Computed values

[TPSS] NaSrPbNbO6 [F-43m]: CBM effective mass = 0.29 m_0
[r2SCAN+D3(BJ)] selenium trioxide [P-42_1c], at a pressure of 2 GPa: CBM effective mass = 0.59 m_0
[revTPSS] BiCaAsO6 [P312]: CBM effective mass = 0.42 m_0
[DFT-PBEsol] Sn2LaKO6 [I-42m], (001) biaxial strain, ε = -1%: CBM effective mass = 0.33 m_0
[TASK] BTe [Fmm2], +3.38% shear strain between [010] and [100] (remark: doubtful): CBM effective mass = 0.37 m_0
[MVS] C6H8S4 [P1], at a pressure of 4 GPa: CBM effective mass = 2.73 m_0
[DFT (r2SCAN)] SnBa2Te3 [C2/c], (001) biaxial strain, ε = -0.75% (remark: doubtful): CBM effective mass = 0.29 m_0
[DFT (r2SCAN)] Pb2MoWO8 [I-4]: CBM effective mass = 1.18 m_0
[DFT (r2SCAN)] Al2Se3S2 [Cm]: CBM effective mass = 0.66 m_0
[DFT (r2SCAN)] Cs3K2AgSb2 [R-3m], -1.2% biaxial strain in the (10-10) plane: CBM effective mass = 0.21 m_0
[r2SCAN+D3(BJ)] C3F3BrN2S3 [P2_1/m], at the lattice parameters of C3H3BrN2S3: CBM effective mass = 2.80 m_0
[DFT (r2SCAN)] Al5P2Sb3 [Imm2]: CBM effective mass = 0.36 m_0